Simulation summary

Within r2SCAN+rVV10, Br2Cl3F6Se (C2/m) is found to have an electrons per atom (filled shells, F 2p) of 5.3 and a band centre from the Fermi level (filled shells, F 2p) of -5.91 eV.

PaOBr3 (protactinium oxytribromide) (C2/m) was studied in r2SCAN+rVV10, where its electrons per atom (filled shells, Br 4p) equals 5.1 and its band centre from the valence band top (filled shells, Br 4p) equals -1.24 eV.

Within r²SCAN, Ce2NpHfN6 (P21/c) is found to have an electrons per atom (filled shells, Np 5f) of 3.8, a band centre from the valence band top (filled shells, Np 5f) of -1.22 eV, an electrons per atom (filled shells, Hf 5d) of 2.0, a band centre from the valence band top (filled shells, Hf 5d) of -3.01 eV, an electrons per atom (filled shells, N 2p) of 3.8 and a band centre from the valence band top (filled shells, N 2p) of -2.18 eV.

IrTe2 (C2/m) was studied in r²SCAN, where its electrons per atom (filled shells, Ir 5d) equals 8.0, its band centre from the Fermi level (filled shells, Ir 5d) equals -3.36 eV, its electrons per atom (filled shells, Te 5s) equals 1.8, its band centre from the Fermi level (filled shells, Te 5s) equals -12.27 eV, its electrons per atom (filled shells, Te 5p) equals 4.0 and its band centre from the Fermi level (filled shells, Te 5p) equals -4.18 eV.

Within r2SCAN+rVV10, ClPbS (C2/m) is found to have an electrons per atom (filled shells, Pb 6s) of 2.0, a band centre from the valence band top (filled shells, Pb 6s) of -7.35 eV, an electrons per atom (filled shells, Pb 6p) of 1.4, an electrons per atom (filled shells, S 3p) of 4.4, a band centre from the valence band top (filled shells, S 3p) of -3.32 eV and an electrons per atom (filled shells, Cl 3p) of 5.5.

AlCu6Sn (P-6m2) was studied in r²SCAN, where its electrons per atom (filled shells, Cu 3d) equals 9.8, its band centre from the Fermi level (filled shells, Cu 3d) equals -3.42 eV, its electrons per atom (filled shells, Al 3p) equals 2.8, its band centre from the Fermi level (filled shells, Al 3p) equals -3.73 eV, its electrons per atom (filled shells, Sn 5s) equals 1.5 and its band centre from the Fermi level (filled shells, Sn 5s) equals -8.34 eV.

Cs2KRuF6 (Fm-3m) was studied in r²SCAN, where its electrons per atom (filled shells, F 2p) equals 5.7 and its band centre from the valence band top (filled shells, F 2p) equals -5.10 eV.

Within r²SCAN, NiPt8Ga2 (C2/m) is found to have an electrons per atom (filled shells, Ga 4p) of 2.2 and a band centre from the Fermi level (filled shells, Ga 4p) of -4.94 eV.

BPrRh3 (Pm-3m) was studied in r²SCAN, where its electrons per atom (filled shells, Pr 5d) equals 2.1, its band centre from the Fermi level (filled shells, Pr 5d) equals -2.64 eV, its electrons per atom (filled shells, Rh 4d) equals 8.3, its band centre from the Fermi level (filled shells, Rh 4d) equals -2.38 eV, its electrons per atom (filled shells, B 2p) equals 2.4 and its band centre from the Fermi level (filled shells, B 2p) equals -4.10 eV.

PPt6Y2 (R-3m) was studied in r²SCAN, where its electrons per atom (filled shells, Y 4d) equals 2.0, its band centre from the Fermi level (filled shells, Y 4d) equals -3.51 eV, its electrons per atom (filled shells, Pt 5d) equals 8.9, its band centre from the Fermi level (filled shells, Pt 5d) equals -3.76 eV, its electrons per atom (filled shells, P 3p) equals 3.4 and its band centre from the Fermi level (filled shells, P 3p) equals -6.25 eV.

Within r2SCAN+rVV10, C16H12Br2N4O (Fdd2) is found to have an electrons per atom (filled shells, C 2p) of 2.8, a band centre from the valence band top (filled shells, C 2p) of -4.96 eV, an electrons per atom (filled shells, H 1s) of 0.6, a band centre from the valence band top (filled shells, H 1s) of -5.88 eV, an electrons per atom (filled shells, O 2p) of 5.1 and a band centre from the valence band top (filled shells, O 2p) of -2.71 eV.

Ba2Sr3Ag4 (P21/c) was studied in r²SCAN, where its electrons per atom (filled shells, Ba 5p) equals 6.0, its band centre from the Fermi level (filled shells, Ba 5p) equals -14.54 eV, its electrons per atom (filled shells, Ag 4d) equals 9.9 and its band centre from the Fermi level (filled shells, Ag 4d) equals -5.00 eV.